DFT results

1. Ti4ZrFe5 [P4/mmm], constrained to the Hf4ZrFe5 lattice: DFT (LDA) net spin moment 0.00 Bohr magnetons per atom